According to transition-state theory on optB88-vdW//r²SCAN+rVV10, the reaction C4H12NSi* + NH3 → C4H14N2Si + H* at a full inhibitor layer of bis(dimethylamino)dimethylsilane (bound by SiMe2(NMe2)2 + H* → SiC4H12N* + C2H7N; 2.1 per nm²) on amorphous SiO2 surface with an OH density of 4.1 nm⁻² (1.45 nm² surface unit cell, gas-phase pressure of 10 Pa) (remark: r2SCAN+rVV10 missed its lab check on layers' densities and losses; one patch of a glass that a learned potential made; the loss may only thin the layer; the slab has a lower form) has a base-10 logarithm of the per-site net rate in s⁻¹ at 150 °C, assuming no competing reactions of -9.7, a base-10 logarithm of the per-site net rate in s⁻¹ at 250 °C, assuming no competing reactions of -7.8, a base-10 logarithm of the per-site net rate in s⁻¹ at 350 °C, assuming no competing reactions of -6.5 and a base-10 logarithm of the per-site net rate in s⁻¹ at 450 °C, assuming no competing reactions of -5.6.